First-principles data

SiO2 (amorphous, surface OH: 4.1 nm⁻²), band of the O-H stretch of weakly hydrogen-bonded OH bonded to Si (2 modes per cell) at the reacting site before the step O-H* + O-HfBr3* → (O)2HfBr2* + HBr (earlier: HfBr4 binds at O-H and loses Br as HBr), 1.5 nm² surface cell by r²SCAN+rVV10 (remark: such values missed their lab check in r2SCAN+rVV10; one small patch, and a learned potential made the glass) -> minimum harmonic wavenumber among the band's modes 3699 cm^-1, highest harmonic normal-mode frequency within the band 3732 cm^-1, harmonic wavenumber for polarization perpendicular to the surface 3713 cm^-1, harmonic IR band position for light polarized parallel to the surface 3706 cm^-1